Q: What does r2SCAN meta-GGA give for an H atom (of a hydroxyl; nearest O at 0.982 and 1.81 Å; its O has Ga at 1.91 Å (which has 5 O), In at 2.27 Å (6 O), In at 2.57 Å (6 O)) at interstitial H (charge +1; as a hydroxyl; nearest metals Ga at 2.4 Å, In at 2.5 Å, In at 2.7 Å, In at 2.9 Å and In at 3.0 Å) in amorphous InGaZnO4 (remark: such values missed their lab check, which had only other elements; a learned potential made the glass)?
A: The ²H quadrupole coupling constant C_Q is 0.241 MHz and the electric-field-gradient (EFG) asymmetry η is 0.08.